Simulation summary

According to HSE06 on r²SCAN geometries, an O atom (bonded to 1 In and 2 Ga; to 1 In, 1 Ga and 1 Zn without the defect; 2.31 Å from the defect) at an O vacancy holding one H (charge -1; as H on metal; the missing O was bonded to 2 In and 2 Ga; nearest metals Ga at 2.1 Å, In at 2.4 Å, Ga at 2.4 Å, In at 2.8 Å and In at 3.2 Å) in amorphous InGaZnO4 generated with a cooling rate of 270 K/ps (remark: such values missed their lab check; a learned potential made the glass; it may ionize in a larger cell; metals trap two of the electrons, and in HSE06 such forms are almost never as stable as charge +1; includes a lasting rearrangement of the glass) has an oxygen-17 quadrupolar coupling C_Q of 5.53 MHz.